Crystal  Space group  System  Method  Remark  Bulk modulus K [GPa]
Pb3Pt2  P-3m1  -  PBEsol  -  82
LiGdMg2  I4/mmm  -  PET-OMat-S (machine-learned potential)  doubtful  28
TaAlMg2O6  R3  -  MACE-MPA-0 (machine-learned potential)  -  179
In3Se2S  P3m1  -  PET-OMat-S+D3(BJ) (machine-learned potential)  -  25
GdRu2GeSi  I4mm  -  SevenNet-0 (machine-learned potential)  -  130
Cd3Be2Se4Te  Imm2  -  MACE-MPA-0 (machine-learned potential)  -  52
ScNaTe2  R-3m  constrained to the NaLuTe2 lattice  r²SCAN  -  27
Zr2TaC  Cmmm  constrained to the TaTi2C lattice  PET-OMat-S (machine-learned potential)  -  271
CaNi2O3  Immm  -  PET-OMat-S (machine-learned potential)  -  147
AlCd2AgS4  I-42m  -  HSE06  -  62
ZnRh7  Fm-3m  -  PBEsol  -  270
LiPt2Mn  Fm-3m  -  MACE-MPA-0 (machine-learned potential)  not the ground state  145
Ti2TaMoNi2  P4mm  -  EAM (force field)  doubtful: it relaxed to a cell whose proportions differ from the given one's by over 8%  142
Ti8Co3Ag  P4/mmm  -  EAM (force field)  -  115
LiSrAs  P63/mmc  -  r²SCAN  -  43
ordered Ti3Te0.5S0.5  Pm  -  PET-OMat-S (machine-learned potential)  -  117
CdCuAgSiTe4  I-4  -  PET-OMat-S (machine-learned potential)  -  42
WNbPt2  Cmmm  on the lattice of WMoPt2  SevenNet-l3i5 (machine-learned potential)  -  310
LaCuF6  R-3m  -  SevenNet-l3i5+D3(BJ) (machine-learned potential)  -  102
NiCoRh2Cr2  Pm  -  PET-OMat-S (machine-learned potential)  -  203
Bi3Al2Ga  P3m1  constrained to the GaAl2Sb3 lattice  PET-OMat-S (machine-learned potential)  -  60
InSeO3F  P-1  -  SevenNet-l3i5+D3(BJ) (machine-learned potential)  -  36
Pb6SiS8  F-43m  -  MACE-MPA-0 (machine-learned potential)  -  16
Pt2CoAl3  P4/mmm  -  r²SCAN  -  205
CuGdO2  R-3m  -  r²SCAN  -  125
ordered AlAs0.75Sb0.25  P-4m2  -  r²SCAN  -  70
Ga2AlAs2Bi  P3m1  -  PET-OMAD-S (machine-learned potential)  -  53
Cu2InLaTe4  P2/m  -  PET-OMat-S (machine-learned potential)  -  38
Sn2Au2YCa  P-3m1  -  PET-MAD-S 1.6 (machine-learned potential)  -  58
ordered Hf2In0.5Ga0.5  Cmmm  -  PET-MAD-S 1.6 (machine-learned potential)  -  111
ZrAg2MgSe4  I-4  constrained to the MgAg2TiSe4 lattice  PET-OMat-S (machine-learned potential)  -  57
Mn3Mg3Se2Te4  P3m1  -  PBEsol  -  44